compound, space group, theory, calculated density [g/cm^3], formation energy ΔE_cp relative to the most competing phases [meV atom⁻¹], cohesive energy per atom [eV atom⁻¹], density of states at the Fermi energy [per eV per atom]
Al2Zr3Te8Cl2, P-3m1, DFT-r2SCAN, 4.75, 12, 4.07, 0.06